Computed values

formula	system	theory	remark	segregation energy from the same sort of site in bulk Al3Sc (negative if bound) (most stable site) [eV]
Σ5 (210) symmetric tilt grain boundary about the [001] axis in L12 Al$_{3}$Sc, with Ti substituting for Sc	solute concentration per unit boundary area: 0.89 nm⁻²	r2SCAN meta-GGA	not checked against measurements	-0.05